DFT results

Within DD-PBE0 on HSE06 geometries, a W_Hf-V_Zr pair in ordered Hf₀.₅Zr₀.₅O₂ [Pc, monoclinic] (polar orthorhombic phase, Hf and Zr in alternate (001) planes, charge -1, spin 1/2, about C1 symmetry, nucleus: W with 7 O at 1.82 to 2.38 Å, part of the defect, 4.86 Å from the atom with the most spin) (remark: transition-metal guests' couplings missed their lab check; this charge is never the stable one; the PAW potential made test molecules' isotropic parts too large; the isotropic part lacks core polarization) is found to have an isotropic component of the ¹⁸³W hyperfine interaction of -0.04 MHz.
Within DD-PBE0 on HSE06 geometries, a Ca_Hf-W_Hf pair in monoclinic HfO₂ [P2₁/c, monoclinic] (charge -1, spin 1/2, about C1 symmetry, nucleus: W with 7 O at 1.90 to 2.22 Å, part of the defect and with the most spin) (remark: transition-metal guests' couplings missed their lab check; much of the isotropic part may be the PAW potential's error; the PAW potential made test molecules' isotropic parts too large; the orbital term is left out, and may be large; the isotropic part lacks core polarization) is found to have an isotropic component of the ¹⁸³W hyperfine interaction of -197 MHz.